We ran r²SCAN+rVV10 on Ra2CdO2Cl2 (space group #12) and found that its mean Bader charge on radium atoms is 1.60 e, its mean Bader charge on cadmium atoms is 1.11 e, its mean Bader charge on oxygen atoms is -1.33 e and its mean Bader charge on chlorine atoms is -0.83 e.
When HfAlSi (space group #63) is calculated with DFT (r2SCAN), the mean Bader charge on hafnium atoms is 1.35 e, the mean Bader charge on aluminum atoms is 1.21 e and the mean Bader charge on silicon atoms is -2.56 e.
When Ba5Zr2N6 (space group #2) is calculated with DFT (r2SCAN), the mean Bader charge on barium atoms is 1.34 e, the mean Bader charge on zirconium atoms is 2.11 e and the mean Bader charge on nitrogen atoms is -1.82 e.
When Y2ScAgO (space group #123) is calculated with DFT (r2SCAN), the mean Bader charge on yttrium atoms is 1.45 e, the mean Bader charge on scandium atoms is 1.23 e, the mean Bader charge on silver atoms is -2.53 e and the mean Bader charge on oxygen atoms is -1.60 e.
When HfTiO4 (space group #13) is calculated with DFT (r2SCAN), the mean Bader charge on hafnium atoms is 2.76 e, the mean Bader charge on titanium atoms is 2.34 e and the mean Bader charge on oxygen atoms is -1.28 e.
We ran DFT (r2SCAN) on CaMgCu (space group #63) and found that its mean Bader charge on calcium atoms is 1.29 e, its mean Bader charge on magnesium atoms is 1.03 e and its mean Bader charge on copper atoms is -2.32 e.
When ZnBeSe2 (space group #122) is calculated with DFT (r2SCAN), the mean Bader charge on zinc atoms is 0.83 e, the mean Bader charge on beryllium atoms is 1.64 e and the mean Bader charge on selenium atoms is -1.23 e.
When La6In2NF (space group #225) is calculated with r²SCAN+rVV10, the mean Bader charge on lanthanum atoms is 1.06 e, the mean Bader charge on indium atoms is -1.80 e, the mean Bader charge on nitrogen atoms is -1.86 e and the mean Bader charge on fluorine atoms is -0.91 e.
When Sr3Zn3Bi (space group #176) is calculated with DFT (r2SCAN), the mean Bader charge on strontium atoms is 1.33 e, the mean Bader charge on zinc atoms is -0.63 e and the mean Bader charge on bismuth atoms is -2.10 e.
We ran DFT (r2SCAN) on Nb4MnRh5 (space group #123) and found that its mean Bader charge on niobium atoms is 1.05 e, its mean Bader charge on manganese atoms is 0.76 e and its mean Bader charge on rhodium atoms is -1.00 e.
When RbLi2BiI6 (space group #148) is calculated with r²SCAN+rVV10, the mean Bader charge on rubidium atoms is 0.84 e, the mean Bader charge on lithium atoms is 0.91 e, the mean Bader charge on bismuth atoms is 1.22 e and the mean Bader charge on iodine atoms is -0.65 e.
We ran r²SCAN+rVV10 on Y8Bi3Sb3 (space group #5) and found that its mean Bader charge on yttrium atoms is 1.46 e, its mean Bader charge on bismuth atoms is -1.89 e and its mean Bader charge on antimony atoms is -2.01 e.
When Rb3Cu8Se6 (space group #12) is calculated with DFT (r2SCAN), the mean Bader charge on rubidium atoms is 0.79 e, the mean Bader charge on copper atoms is 0.34 e and the mean Bader charge on selenium atoms is -0.85 e.
When TiPdAl5 (space group #123) is calculated with DFT (r2SCAN), the mean Bader charge on titanium atoms is 0.93 e, the mean Bader charge on palladium atoms is -3.58 e and the mean Bader charge on aluminum atoms is 0.53 e.
When Mg5AgIn6 (space group Immm) is calculated with DFT (r2SCAN), the mean Bader charge on magnesium atoms is 1.45 e, the mean Bader charge on silver atoms is -0.65 e and the mean Bader charge on indium atoms is -1.10 e.
We ran r²SCAN+U on CsNaNpBr6 (space group #163) and found that its mean Bader charge on cesium atoms is 0.89 e, its mean Bader charge on sodium atoms is 0.88 e, its mean Bader charge on neptunium atoms is 2.20 e and its mean Bader charge on bromine atoms is -0.66 e.